DFT results

According to r2SCAN, SnGe2O6 (C2/c) has a shortest distance between two atoms of 1.723 Å.
At the revPBE level, As incorporated on the Sn sublattice (site 4 of 6) in ordered Si0.5Sn0.5 (#156) (1/18 substitution) (remark: doubtful) shows a density of states within about 0.4 eV of the Fermi level of 0.183 states/eV per atom.